First-principles data

hexagonal CaHf3N4 (P63/mmc, no. 194), Cd at the Ca position, substituted fraction x = 1/6 | DFT-HSE06 | substitution energy 3.30 eV
trigonal ordered Cd0.5Hg0.5Te (P3m1, no. 156), Tl at the Hg position, substituted fraction x = 1/9 | SevenNet-l3i5 (machine-learned potential) | substitution energy 0.03 eV
tetragonal FeGa3 (P42/mnm, no. 136), Be at the Ga position (2-fold site), substituted fraction x = 1/24 | DFT (LDA) (remark: doubtful: it includes the strain energy of another functional's geometry) | substitution energy 1.18 eV
tetragonal ordered BeZnS0.5Te1.5 (P-4m2, no. 115), Cu at the Be position, substituted fraction x = 1/8 | DFT (LDA) (remark: doubtful: it includes the strain energy of another functional's geometry) | substitution energy 0.93 eV
rhombohedral Na2LiScCl6 (R3, no. 146), Cd at the Na position (site 2 of 2), substituted fraction x = 1/6 | DFT-r2SCAN | substitution energy 3.36 eV
monoclinic ordered Cd0.4Zn0.6Te (Cm, no. 8), Ga at the Cd position (site 2 of 2), substituted fraction x = 1/6 | PET-OMat-S (machine-learned potential) | substitution energy 0.69 eV
triclinic Ga5Al2Sb7 (P1, no. 1), Cd at the Ga position (site 1 of 3), substituted fraction x = 1/10 | r²SCAN+SOC (remark: doubtful: it includes the strain energy of another functional's geometry) | substitution energy 0.60 eV
Ag2HPS4 (P1), Ge substituting for P, 1 in 4 | DFT-r2SCAN | substitution energy 0.59 eV
orthorhombic LaRh2P2 (Fmmm, no. 69), As at the P position (4-fold site), substituted fraction x = 1/12 | DFT-PBEsol | substitution energy 0.74 eV
orthorhombic TaNb2Mo3 (Cmm2, no. 35), vanadium at the Ta position, substituted fraction x = 1/4 | r²SCAN+SOC (remark: doubtful: it includes the strain energy of another functional's geometry) | substitution energy 0.11 eV
TiCo2Ni3Al4 (P4mm), Zn substituting for Al (site 3 of 4), 1 in 16 | DFT-r2SCAN | substitution energy 0.81 eV
orthorhombic Rb2VAs2 (Ibam, no. 72), Bi at the vanadium position, substituted fraction x = 1/6 | DFT-r2SCAN | substitution energy 1.40 eV